compound; system; theory; remark; result
reaction H2* + Cl* → HCl* + H* on Al-terminated γ-TiAl(110); -; RPBE//rev-vdW-DF2; not checked against measurements; energy change of the surface reaction, each species adsorbed on its own 0.60 eV
SiI2* → SiI* + I* on the Si-terminated TaSi2(10-12) surface; -; RPBE//rev-vdW-DF2; "not checked against measurements; the surface itself rearranges"; energy change of the surface reaction, each species adsorbed on its own -0.74 eV
clean TiN(100); "reaction Ru(chd)(CO)3 → Ru(chd)(CO)2* + CO* (Ru(chd)(CO)3 = tricarbonyl(1,3-cyclohexadiene)ruthenium) at a full inhibitor layer of acetic acid (bound by AcOH → C2H3O2* + ½ H2; 5.6 per nm²), less one molecule per cell,, 1.78 nm² of surface per supercell"; r²SCAN+rVV10; "not checked against measurements; its electronic state is in doubt"; reaction energy with the products still adsorbed, referenced to the separated reactants -0.26 eV
surface reaction cyclo[CH2CH2CHCHCH](ads) → CpH(ads) + H(ads) on Mo(111); -; r²SCAN+rVV10//rev-vdW-DF2; not checked against measurements; energy change of the surface reaction, each species adsorbed on its own -0.35 eV
clean GaAs(111)B-(2×2) surface; reaction In(CH3)3(g) → In(CH3)2* + CH3* (dissociative adsorption) at two atoms of one trimer (bare As and bare As), slab model with a 1.66 nm² lateral cell; rev-vdW-DF2//r²SCAN+rVV10; "not checked against measurements; other bonds change too"; reaction energy ΔE, separated reactants → product 0.09 eV
BHF2* → BF2* + H* on Ru(0001); -; RPBE//rev-vdW-DF2; not checked against measurements; energy change of the surface reaction, each species adsorbed on its own -0.12 eV
bare GaP (001) slab with a mixed-dimer 2×4 reconstruction; "reaction In(CH3)3(g) → In(CH3)2* + CH3* (dissociative adsorption; In(CH3)2 goes to the P atom and CH3 to the Ga atom) at the two atoms of one dimer (bare Ga and bare P), slab model with a 2.36 nm² lateral cell"; rev-vdW-DF2//r²SCAN+rVV10; not checked against measurements; reaction energy ΔE, separated reactants → product -1.41 eV
the reaction cyclo[CH2CH2CH2CH2CH]* → cyclo[CH2CH2CH2CHCH]* + H* on W(110); -; rev-vdW-DF2; not checked against measurements; energy change of the surface reaction, each species adsorbed on its own -0.72 eV
amorphous Al2O3 surface with an OH density of 7.2 nm⁻²; reaction Hf(NO3)4 → Hf(NO3)3* + NO3*, 1.11 nm² of surface per supercell; ωB97M-V//r²SCAN+rVV10; "not checked against measurements; one patch of a glass that a learned potential made; other bonds change too; the slab has a lower form"; E(adsorbed products) − E(separated reactants), with the surface annealed -1.99 eV
amorphous Si3N4 with 4.3 NH2 and 4.3 NH per nm²; reaction GeH4 → GeH3* + H* (with the H going to the surface's N, opening one of the surface's Si-N bonds), 1.16 nm² cell; rev-vdW-DF2//r²SCAN+rVV10; "not checked against measurements; its edge-sharing tetrahedra may be unusually reactive; one patch of a glass that a learned potential made; the slab has a lower form"; reaction energy with the products still adsorbed, referenced to the separated reactants -0.01 eV
reaction Al(CH3CH(CH3)O)(N(CH3)2)* → Al(CH3CH(CH3)O)* + N(CH3)2* on Al-terminated Al3Ti(110); -; optB88-vdW//rev-vdW-DF2; this method puts whole depositions too far uphill; energy change of the surface reaction, each species adsorbed on its own 0.59 eV
the reaction Al(C2H5)3I* → Al(C2H5)2I* + C2H5* on Al-terminated Al3Ta(110); -; rev-vdW-DF2; this method puts whole depositions too far uphill; energy change of the surface reaction, each species adsorbed on its own -0.63 eV
hydroxylated monoclinic ZrO2(-111) with 4.5×10¹⁴ cm⁻² bridging OH groups; reaction O-H* + HfCl4 → O-HfCl3* + HCl (first ligand exchange), slab model with a 1.33 nm² lateral cell; RPBE//r²SCAN+rVV10; not checked against measurements; "energy change on going from the separated reactants to the separated products -0.29 eV; pre-desorption reaction energy, from separated reactants to adsorbed products -0.39 eV; desorption energy of the gaseous product 0.10 eV"
the reaction IrH(PF3)4* → IrH(PF3)3* + PF3* on Si-terminated IrSi(011) (axes b < a < c); -; rev-vdW-DF2; this method puts whole depositions too far uphill; energy change of the surface reaction, each species adsorbed on its own -1.87 eV
surface step SiHF3(ads) → SiF3(ads) + H(ads) on CsCl-structured RuSi(110) with mixed Ru/Si termination; -; optB88-vdW//rev-vdW-DF2; "not checked against measurements; a pose with a barely broken bond is lower"; energy change of the surface reaction, each species adsorbed on its own -0.87 eV
a-BN with sp² hybridization; reaction B-N + NH3 → B-NH2 + H-N of one molecule with one B-N bond, average of 3 typical bonds; PBE0-D3(BJ) on r²SCAN+rVV10 geometries; "the same calculation in r2SCAN+rVV10 missed its lab check on reaction energies; the glass is a bond-switching model; at some sites the attacked bond doesn't fully break"; ΔrE relative to the infinitely separated molecule and glass, negative if exoergic -0.10 eV
cleavage of adsorbed CH3CHCH into adsorbed CH3CCH and one H adatom on the Si-terminated (021) face of TiSi2 in the C49 structure (lattice constants ordered a < c < b); -; optB88-vdW//rev-vdW-DF2; not checked against measurements; energy change of the surface reaction, each species adsorbed on its own 0.30 eV
the reaction SiI2OC(CH3)(CHC(CH3)(O))* → SiIOC(CH3)(CHC(CH3)(O))* + I* on Si-terminated MnP-type RhSi(011) (axes b < a < c); -; r²SCAN+rVV10//rev-vdW-DF2; not checked against measurements; energy change of the surface reaction, each species adsorbed on its own -0.47 eV
clean Cu(111); "reaction NMe3 → C3H8N* + H* (by C-H scission; NMe3 = trimethylamine), 0.88 nm² of surface per supercell"; RPBE//r²SCAN+rVV10; not checked against measurements; E(adsorbed products) − E(separated reactants), with the surface annealed 1.33 eV
amorphous Ta2O5 surface with an OH density of 4.7 nm⁻²; "reaction [C2H5O]* + MoO2Cl2 → Cl* + [C2H5O]MoO2Cl at a full inhibitor layer of ethanol (bound by EtOH + OH* → C2H5O* + H2O; 4.7 per nm²), 1.27 nm² of surface per supercell"; rev-vdW-DF2//r²SCAN+rVV10; "not checked against measurements; one patch of a glass that a learned potential made; the slab has a lower form"; ΔEr for non-interacting reactants going to non-interacting products 0.10 eV
surface reaction NH(ads) → H(ads) + N(ads) on Si-terminated NiSi2(111); -; rev-vdW-DF2; not checked against measurements; energy change of the surface reaction, each species adsorbed on its own 0.71 eV
surface reaction CHCCHCHC_ads → CCHCHC_ads + CH_ads on NbSi2(10-12), Si termination; -; optB88-vdW//rev-vdW-DF2; not checked against measurements; energy change of the surface reaction, each species adsorbed on its own -0.40 eV
COOH(a) → CO2(a) + H(a) on IrAl(110)-Al/Ir; -; r²SCAN+rVV10//rev-vdW-DF2; not checked against measurements; energy change of the surface reaction, each species adsorbed on its own 0.00 eV
porous carbon-doped oxide (SiCOH) with a methyl-to-silicon ratio of 2:3 (Si27C18O45H54 supercell); reaction Si-O + NH3 → Si-NH2 + H-O of one molecule with one Si-O bond, average of 3 typical bonds; r²SCAN+rVV10; "this method missed its lab check on reaction energies; the glass is a bond-switching model"; ΔrE relative to the infinitely separated molecule and glass, negative if exoergic 0.51 eV
the reaction CH3CH* + O* → CH2CH* + OH* on Ir(111); -; r²SCAN+rVV10//rev-vdW-DF2; not checked against measurements; energy change of the surface reaction, each species adsorbed on its own -0.09 eV
Cu2O(100) with 5.6 bridging OH per nm² (a model of copper's native oxide); "reaction [C2H5O]* + MoCl5 → Cl* + [C2H5O]MoCl4 at a full inhibitor layer of ethanol (bound by EtOH + OH* → C2H5O* + H2O; 5.6 per nm²), 1.43 nm² cell"; rev-vdW-DF2//r²SCAN+rVV10; "not checked against measurements; other bonds change too"; "reaction energy with the products still adsorbed, referenced to the separated reactants -0.89 eV; ΔEr for non-interacting reactants going to non-interacting products -0.87 eV"
clean p(2×2)-reconstructed Si(100) surface with buckled dimers; "etch step (*Si)2(*SiCl)SiCl → the surface without it + SiCl2(g) (SiCl2 leaving, with its neighbour's Cl; once the site has reacted with 1 Cl2), periodic surface cell, 1.18 nm² in area"; HSE06-D3(BJ)//r²SCAN+rVV10; "not checked against measurements; for the first to leave a perfect terrace; it's only for a move to another site"; ΔE_rxn before desorption of the products 2.94 eV
Langmuir–Hinshelwood reaction between Mo(NH)F5* and H* giving Mo(NH)F4* and HF* on Mo/N-terminated beta-Mo2N(001); -; optB88-vdW//rev-vdW-DF2; this method puts whole depositions too far uphill; energy change of the surface reaction, each species adsorbed on its own -0.69 eV
the reaction Al(CH3CH(CH2)CH3)2(CH2CHCH2)* → Al(CH3CH(CH2)CH3)2* + CH2CHCH2* on Al/Ni-terminated NiAl(110); -; optB88-vdW//rev-vdW-DF2; this method puts whole depositions too far uphill; energy change of the surface reaction, each species adsorbed on its own -0.38 eV
SiHCl* → SiCl* + H* on Ni(111); -; rev-vdW-DF2; not checked against measurements; energy change of the surface reaction, each species adsorbed on its own -0.69 eV
surface step CCHCHCCHCHCH2CO* + O* → CCHCHCCHCHCHCO* + OH* on the (211) face of rhodium; -; r²SCAN+rVV10//rev-vdW-DF2; "not checked against measurements; the slab's lower magnetic state isn't used"; energy change of the surface reaction, each species adsorbed on its own -0.33 eV
a-Si2N2O surface with 1.7 NH2 nm⁻², 3.4 OH nm⁻² and 3.4 NH nm⁻²; reaction N-H* + Si2H6 → N-SiH3* + SiH4, 1.18 nm² of surface per supercell; HSE06-D3(BJ)//r²SCAN+rVV10; "not checked against measurements; its edge-sharing tetrahedra may be unusually reactive; one patch of a glass that a learned potential made; the slab has a lower form"; "reaction energy with the products still adsorbed, referenced to the separated reactants -0.76 eV; ΔEr for non-interacting reactants going to non-interacting products -0.45 eV; desorption energy of the gaseous by-product 0.31 eV"